First-principles data

Q: What does HSE03 give for a 2D form of WMoS2Te2 (biaxial strain ε_∥ = +2.4%)?
A: The ionization potential is 5.36 eV.

Q: What does DFT-PBE give for a 2D form of ScSbSTe2 (remark: doubtful)?
A: The ionization potential is 3.42 eV.

Task: estimate the DFT-HSE06 result for a (110) film of GaP (about 8 Å thick, with N for the outermost P).
Answer: ionization potential 5.49 eV

Task: estimate the DFT (LDA) result for a 2D form of Y2GeI2 in #166 (N = 3 layers).
Answer: ionization potential 4.72 eV